Relaxed structures from a DFT study of Ga on P's site at the P core of the 30° Shockley partial in BP (F-43m)

They can include metastable forms and reference structures, such as a clean host or a free molecule. Learned potentials proposed many of the starting structures, and made any amorphous part.

The defect in the dipole's cell (B288GaP287), relaxed in r2SCAN:
576
Lattice="17.1489 -15.7539 0.7958 16.2748 15.7539 -0.6512 0 0 12.8304" pbc="T T T"
B 10.015 5.56 -0.196
P 10.012 7.541 -0.235
B 22.995 8.19 -0.202
P 13.773 4.908 -0.095
P 19.336 4.91 -0.083
B 15.627 5.562 -0.079
B 21.173 5.572 -0.128
P 15.609 7.526 -0.093
P 21.156 7.527 -0.14
B 11.882 8.192 -0.149
B 17.463 8.178 -0.093
P 17.469 10.142 -0.074
P 11.895 10.166 -0.133
B 13.77 10.809 -0.077
B 19.32 10.794 -0.097
P 17.546 2.289 -0.011
B 13.826 2.943 -0.041
B 19.379 2.949 -0.038
P 13.815 12.775 -0.016
P 19.346 12.762 -0.048
B 15.689 13.432 0.004
P 10.339 -0.37 0.142
P 15.793 -0.333 0.089
B 12.133 0.313 0.078
B 17.622 0.324 0.069
B 10.372 -2.345 0.24
B 21.47 -2.282 0.216
P 23.419 -5.552 0.368
B 8.581 -5.028 0.374
P 8.585 -3.116 0.366
P 25.292 -2.863 0.41
P 6.721 -5.626 0.46
B 25.289 -4.867 0.455
B 4.91 -2.338 0.551
B 27.209 -2.255 0.729
P 4.969 -0.318 0.653
B 3.186 0.352 0.763
P 32.963 -0.335 0.918
B 31.148 0.336 0.965
P 3.367 2.335 0.951
P 27.365 -0.284 1.087
B 5.202 3.059 1.108
P 5.288 4.962 1.145
B 27.597 3.023 1.226
P 27.617 4.965 1.255
B 7.191 5.556 1.277
B 9.072 8.214 1.333
P 25.767 2.394 1.409
P 10.975 4.904 1.44
B 23.934 5.609 1.37
P 23.924 7.549 1.375
P 9.206 2.255 1.461
B 11.043 2.932 1.526
B 22.142 2.967 1.504
P 16.562 4.907 1.534
P 22.106 4.926 1.463
B 12.833 5.566 1.492
B 18.407 5.562 1.521
P 12.818 7.535 1.47
P 18.388 7.522 1.507
B 14.68 8.184 1.507
B 20.233 8.176 1.476
P 20.233 10.133 1.489
P 14.691 10.152 1.527
B 16.553 10.804 1.54
P 7.673 -0.523 1.56
B 20.406 0.332 1.644
P 14.769 2.287 1.588
P 20.318 2.297 1.566
B 16.61 2.944 1.582
P 16.593 12.77 1.595
B 18.45 13.432 1.582
B 16.816 -12.769 1.743
P 13.029 -0.343 1.715
P 18.576 -0.329 1.676
P 24.075 -0.276 1.669
B 9.393 0.297 1.709
B 14.859 0.323 1.685
P 14.962 -13.433 1.75
P 16.862 -10.805 1.806
B 18.721 -10.15 1.827
B 15.034 -7.529 1.844
P 15.02 -5.57 1.833
B 16.865 -4.913 1.825
P 11.291 -2.98 1.846
P 16.823 -2.95 1.779
B 13.115 -2.306 1.79
B 18.666 -2.293 1.777
B 13.184 -10.139 1.852
P 13.189 -8.185 1.87
P 18.741 -8.183 1.852
B 20.605 -7.532 1.898
P 20.6 -5.562 1.877
B 11.321 -4.939 1.884
B 22.462 -4.902 1.937
P 22.431 -2.929 1.868
B 24.283 -2.234 1.925
P 24.354 -8.209 2.043
B 9.498 -7.564 1.965
P 9.492 -5.622 1.97
B 7.652 -2.422 1.951
B 25.762 0.535 1.986
P 26.233 -5.549 2.103
B 5.8 -4.974 2.083
P 5.813 -3.024 2.109
B 6.029 0.319 2.24
B 28.117 -4.921 2.255
P 28.154 -2.949 2.32
B 30.055 -2.313 2.391
P 2.275 -0.333 2.353
B 0.453 0.336 2.408
P 30.242 -0.334 2.555
B 28.464 0.337 2.633
P 6.216 2.283 2.604
P 28.51 2.332 2.774
B 8.143 2.875 2.949
P 8.137 4.875 2.92
B 26.698 5.616 2.88
B 24.838 3.115 2.976
P 24.839 5.015 2.969
B 10.011 5.551 3.006
P 10.007 7.54 2.971
B 23.001 8.183 3.004
P 23.056 2.334 3.113
P 13.774 4.908 3.115
P 19.341 4.909 3.124
B 15.627 5.562 3.13
B 21.179 5.57 3.079
P 15.61 7.527 3.114
P 21.159 7.526 3.067
B 11.879 8.191 3.059
B 17.463 8.179 3.115
P 17.471 10.144 3.132
P 11.892 10.168 3.077
B 13.767 10.809 3.133
B 19.324 10.797 3.11
B 23.091 0.354 3.219
P 11.984 2.278 3.16
P 17.552 2.289 3.196
B 13.828 2.942 3.176
B 19.386 2.947 3.169
P 13.809 12.776 3.196
P 19.36 12.763 3.156
B 15.682 13.432 3.216
P 17.719 -13.434 3.335
P 15.809 -0.332 3.293
P 21.304 -0.317 3.284
B 12.072 0.314 3.307
B 17.641 0.325 3.273
B 14.069 -12.761 3.381
B 19.586 -12.765 3.361
P 14.098 -10.8 3.436
P 19.646 -10.8 3.434
B 15.947 -10.146 3.42
P 15.959 -8.184 3.444
P 17.8 -5.566 3.439
B 14.091 -4.919 3.437
P 14.052 -2.959 3.395
P 19.612 -2.948 3.406
B 15.886 -2.296 3.371
B 21.459 -2.28 3.427
P 10.235 -0.373 3.37
B 21.512 -10.124 3.516
P 10.427 -8.201 3.544
P 21.538 -8.168 3.53
B 12.265 -7.536 3.485
B 17.811 -7.529 3.451
P 12.254 -5.583 3.477
B 19.653 -4.912 3.462
B 10.355 -2.329 3.451
B 23.416 -7.533 3.612
P 23.421 -5.547 3.576
B 8.554 -4.958 3.583
P 8.541 -2.995 3.578
P 25.305 -2.873 3.612
P 6.718 -5.62 3.666
B 25.295 -4.869 3.66
B 4.941 -2.343 3.76
B 27.234 -2.265 3.919
P 5.083 -0.362 3.858
B 25.798 0.531 3.873
B 3.25 0.327 3.95
P 32.944 -0.335 4.145
P 3.376 2.308 4.146
P 27.476 -0.297 4.186
B 31.122 0.335 4.198
B 5.272 2.951 4.226
P 5.309 4.926 4.314
B 27.611 3.029 4.404
P 25.791 2.389 4.474
P 27.622 4.967 4.454
B 7.192 5.552 4.477
B 9.069 8.213 4.542
P 10.959 4.896 4.645
B 23.933 5.61 4.603
P 23.924 7.549 4.598
P 9.121 2.232 4.657
B 10.995 2.92 4.71
B 22.138 2.968 4.722
P 16.563 4.907 4.741
P 22.104 4.927 4.679
B 12.824 5.558 4.698
B 18.407 5.561 4.727
P 12.813 7.529 4.677
P 18.386 7.52 4.714
B 14.678 8.18 4.714
B 20.231 8.172 4.683
P 14.69 10.147 4.733
P 20.229 10.126 4.698
B 16.552 10.799 4.746
P 24.181 -0.269 4.765
P 14.774 2.288 4.795
P 20.315 2.297 4.782
B 16.613 2.944 4.79
P 16.594 12.765 4.799
B 18.452 13.424 4.784
P 13.045 -0.342 4.904
P 18.567 -0.33 4.901
B 14.868 0.323 4.879
B 20.39 0.332 4.875
P 14.956 -13.434 4.965
B 16.812 -12.769 4.956
P 16.861 -10.805 5.016
B 18.721 -10.147 5.037
P 15.02 -5.569 5.042
B 16.864 -4.913 5.034
P 11.293 -2.98 5.045
P 16.822 -2.951 4.989
B 13.117 -2.306 4.991
B 18.664 -2.294 4.988
B 9.279 0.28 4.983
B 13.186 -10.137 5.056
P 13.19 -8.184 5.077
P 18.742 -8.18 5.063
B 15.034 -7.528 5.052
B 20.603 -7.519 5.113
P 20.601 -5.553 5.09
B 11.322 -4.939 5.085
B 22.468 -4.895 5.144
P 22.442 -2.919 5.073
B 24.307 -2.225 5.116
P 24.354 -8.21 5.248
B 9.498 -7.564 5.16
P 9.492 -5.622 5.156
P 26.23 -5.548 5.313
B 5.794 -4.985 5.296
P 5.798 -3.043 5.337
B 7.625 -2.43 5.253
B 28.11 -4.916 5.467
P 28.143 -2.939 5.537
P 2.294 -0.344 5.542
B 5.915 0.315 5.533
B 30.039 -2.309 5.606
B 0.475 0.331 5.599
P 7.615 -0.538 5.656
P 30.156 -0.325 5.788
P 6.19 2.27 5.847
B 28.312 0.36 5.87
P 28.463 2.337 5.985
P 8.127 4.871 6.13
B 26.703 5.606 6.085
B 8.121 2.875 6.167
B 24.901 2.962 6.175
P 24.871 4.934 6.172
B 10.004 5.546 6.213
P 10.004 7.536 6.178
B 22.995 8.187 6.211
P 23.082 2.314 6.314
P 13.771 4.907 6.32
P 19.336 4.909 6.332
B 15.625 5.56 6.337
B 21.173 5.571 6.287
P 15.607 7.524 6.322
P 21.156 7.525 6.275
B 11.877 8.187 6.265
B 17.461 8.175 6.323
P 17.466 10.138 6.341
P 11.892 10.163 6.281
B 13.767 10.805 6.337
B 19.316 10.788 6.319
B 23.226 0.358 6.401
P 11.97 2.276 6.355
P 17.548 2.289 6.405
B 13.819 2.943 6.374
B 19.381 2.949 6.378
P 19.34 12.75 6.367
P 13.812 12.772 6.398
B 15.685 13.428 6.418
P 17.729 -13.438 6.535
P 15.794 -0.333 6.504
P 21.377 -0.318 6.472
B 12.128 0.313 6.493
B 17.623 0.324 6.484
B 14.044 -12.767 6.59
B 19.601 -12.779 6.557
P 14.089 -10.804 6.644
P 19.651 -10.812 6.636
B 15.942 -10.149 6.628
P 17.802 -5.565 6.648
B 14.086 -4.919 6.645
P 14.047 -2.958 6.603
P 19.618 -2.943 6.615
B 15.881 -2.297 6.579
B 21.47 -2.281 6.633
P 10.335 -0.367 6.56
B 21.525 -10.169 6.707
P 15.957 -8.185 6.652
P 21.545 -8.191 6.727
B 12.263 -7.538 6.693
B 17.811 -7.53 6.66
P 12.248 -5.583 6.684
B 19.656 -4.909 6.672
B 10.368 -2.344 6.654
P 10.421 -8.2 6.75
B 23.416 -7.54 6.82
P 23.419 -5.55 6.785
B 8.579 -5.028 6.786
P 8.581 -3.117 6.781
P 25.293 -2.862 6.826
P 6.721 -5.633 6.872
B 25.289 -4.866 6.871
B 4.904 -2.353 6.97
B 27.209 -2.254 7.145
P 4.952 -0.358 7.097
B 3.17 0.326 7.187
P 32.959 -0.339 7.33
B 31.145 0.335 7.378
P 3.353 2.303 7.367
B 5.252 2.942 7.441
P 27.365 -0.284 7.502
P 5.304 4.912 7.532
B 27.597 3.023 7.641
P 27.617 4.965 7.669
B 7.186 5.543 7.69
B 9.068 8.207 7.749
P 25.766 2.394 7.824
B 23.934 5.607 7.785
P 23.924 7.547 7.789
P 9.138 2.236 7.868
B 11 2.926 7.918
B 22.142 2.967 7.92
P 10.96 4.897 7.851
P 16.561 4.905 7.949
P 22.106 4.926 7.879
B 12.824 5.559 7.905
B 18.406 5.56 7.936
P 12.812 7.53 7.885
P 18.386 7.519 7.922
B 14.676 8.18 7.922
B 20.231 8.171 7.89
P 14.686 10.147 7.942
P 20.23 10.124 7.904
P 7.673 -0.547 8.002
P 14.767 2.287 8
P 20.319 2.297 7.981
B 16.609 2.943 7.996
B 16.547 10.797 7.955
P 16.585 12.763 8.01
B 18.44 13.417 7.996
B 16.808 -12.772 8.15
P 13.029 -0.343 8.129
P 18.576 -0.329 8.091
P 24.075 -0.276 8.084
B 9.383 0.288 8.132
B 14.858 0.323 8.098
B 20.406 0.332 8.06
P 14.957 -13.434 8.161
P 16.861 -10.808 8.219
B 18.723 -10.155 8.24
P 15.02 -5.57 8.248
B 16.864 -4.913 8.241
P 16.823 -2.95 8.194
B 13.114 -2.307 8.203
B 18.666 -2.292 8.193
B 13.183 -10.14 8.266
P 13.189 -8.185 8.285
P 18.743 -8.187 8.268
B 15.033 -7.529 8.259
B 20.607 -7.542 8.315
P 20.602 -5.566 8.296
B 11.321 -4.94 8.298
P 11.291 -2.981 8.26
P 22.431 -2.93 8.285
B 24.283 -2.234 8.341
B 9.498 -7.566 8.378
P 9.492 -5.625 8.382
B 22.463 -4.905 8.354
B 7.648 -2.443 8.372
B 25.762 0.535 8.401
P 24.352 -8.217 8.458
P 26.232 -5.554 8.518
B 5.8 -4.991 8.496
P 5.81 -3.05 8.522
B 28.115 -4.924 8.67
P 28.152 -2.951 8.736
B 6.018 0.282 8.668
B 30.054 -2.315 8.807
P 2.253 -0.351 8.77
B 0.438 0.328 8.822
P 30.24 -0.335 8.969
B 28.462 0.337 9.048
P 6.198 2.235 9.058
P 28.509 2.331 9.189
P 8.128 4.856 9.34
B 26.698 5.616 9.295
B 8.123 2.856 9.392
B 24.839 3.115 9.392
P 24.839 5.015 9.385
B 10.003 5.541 9.422
P 10.003 7.532 9.387
B 23.002 8.179 9.42
P 23.056 2.333 9.528
P 13.769 4.905 9.527
P 19.34 4.909 9.539
B 15.623 5.559 9.544
B 21.179 5.569 9.494
P 15.607 7.523 9.529
P 21.158 7.524 9.483
B 11.875 8.186 9.475
B 17.46 8.175 9.53
P 17.467 10.138 9.548
P 11.889 10.165 9.492
B 13.764 10.806 9.549
B 19.318 10.786 9.525
B 23.091 0.354 9.635
P 11.969 2.274 9.563
P 17.551 2.289 9.611
B 13.819 2.94 9.58
B 19.386 2.947 9.583
P 19.351 12.747 9.57
P 13.806 12.774 9.612
B 15.678 13.429 9.632
P 17.701 -13.441 9.74
P 15.809 -0.332 9.707
P 21.304 -0.317 9.699
B 12.073 0.312 9.719
B 17.641 0.326 9.688
B 14.068 -12.762 9.796
B 19.556 -12.782 9.757
P 14.097 -10.801 9.85
P 19.641 -10.817 9.849
B 15.946 -10.147 9.834
P 14.051 -2.958 9.809
P 19.612 -2.949 9.821
B 15.885 -2.296 9.786
B 21.458 -2.281 9.843
P 10.238 -0.374 9.789
B 21.518 -10.186 9.919
P 15.958 -8.185 9.858
P 21.546 -8.201 9.941
B 12.265 -7.536 9.9
B 17.811 -7.531 9.866
P 12.253 -5.583 9.891
P 17.8 -5.567 9.854
B 14.09 -4.919 9.852
B 19.654 -4.914 9.877
B 10.355 -2.331 9.864
P 10.426 -8.201 9.959
B 23.417 -7.55 10.031
P 23.42 -5.557 9.993
B 8.557 -4.968 9.997
P 8.546 -3.009 9.994
P 25.304 -2.876 10.027
P 6.719 -5.626 10.082
B 25.294 -4.875 10.076
B 4.928 -2.378 10.159
B 27.233 -2.267 10.334
P 5.054 -0.412 10.261
B 25.798 0.53 10.288
B 3.232 0.307 10.354
P 3.326 2.291 10.545
B 5.14 2.915 10.55
P 27.476 -0.299 10.602
P 32.936 -0.338 10.563
B 31.118 0.334 10.614
B 27.612 3.029 10.82
P 5.307 4.874 10.764
P 25.791 2.389 10.89
P 27.622 4.967 10.869
B 7.194 5.516 10.909
B 23.933 5.61 11.019
P 23.923 7.55 11.015
B 9.067 8.204 10.959
P 9.131 2.226 11.105
B 11.006 2.914 11.121
B 22.138 2.968 11.138
P 10.958 4.891 11.062
P 22.103 4.927 11.095
B 12.823 5.556 11.112
B 18.406 5.56 11.142
P 12.813 7.528 11.092
P 18.386 7.52 11.129
B 14.678 8.179 11.129
B 20.23 8.171 11.098
P 14.69 10.147 11.149
P 20.229 10.126 11.114
P 24.181 -0.271 11.18
P 14.77 2.287 11.205
P 20.314 2.297 11.197
B 16.61 2.944 11.202
P 16.562 4.906 11.155
B 16.552 10.799 11.161
P 16.594 12.765 11.215
B 18.452 13.425 11.2
P 13.046 -0.342 11.318
P 18.566 -0.329 11.315
B 14.869 0.323 11.293
B 20.389 0.332 11.29
P 14.954 -13.434 11.38
B 16.809 -12.772 11.369
P 16.859 -10.807 11.429
B 16.864 -4.913 11.449
P 16.822 -2.951 11.403
B 13.118 -2.306 11.405
B 18.663 -2.294 11.403
B 9.288 0.274 11.395
B 18.719 -10.152 11.45
B 13.186 -10.137 11.471
P 13.19 -8.184 11.492
P 18.742 -8.185 11.475
B 15.034 -7.529 11.467
B 20.606 -7.535 11.521
P 15.02 -5.569 11.457
P 20.603 -5.561 11.5
B 11.323 -4.94 11.5
P 11.294 -2.981 11.46
P 22.441 -2.922 11.487
B 24.306 -2.227 11.531
B 9.498 -7.565 11.576
P 9.493 -5.624 11.573
B 22.468 -4.899 11.558
P 24.351 -8.232 11.67
P 26.228 -5.554 11.728
B 5.795 -4.987 11.711
P 5.803 -3.044 11.748
B 7.64 -2.448 11.663
B 5.914 0.221 11.847
B 28.109 -4.919 11.883
P 28.142 -2.941 11.952
B 30.038 -2.309 12.022
P 7.615 -0.55 12.038
P 2.289 -0.338 11.96
B 0.472 0.332 12.014
P 30.155 -0.325 12.206
B 28.312 0.36 12.287
Ga 6.275 2.26 12.327
P 28.465 2.337 12.402
B 26.703 5.606 12.501
B 24.901 2.962 12.59
P 8.153 4.857 12.569
P 24.872 4.934 12.588
P 23.081 2.314 12.729
B 8.265 2.884 12.67
B 23.226 0.358 12.816
P 11.98 2.276 12.772
P 21.376 -0.318 12.886
P 17.725 -13.437 12.953
B 14.047 -12.768 13.008
B 19.591 -12.775 12.975
B 15.942 -10.149 13.043
P 14.046 -2.958 13.018
P 19.618 -2.945 13.026
B 15.88 -2.297 12.995
P 14.09 -10.804 13.059
P 19.644 -10.81 13.052
B 21.515 -10.17 13.127
P 15.957 -8.185 13.066
P 21.543 -8.192 13.139
B 12.263 -7.538 13.108
B 17.811 -7.53 13.074
P 12.248 -5.583 13.1
P 17.802 -5.565 13.061
B 14.086 -4.919 13.06
B 19.656 -4.911 13.083
P 10.421 -8.199 13.167
B 23.416 -7.544 13.234
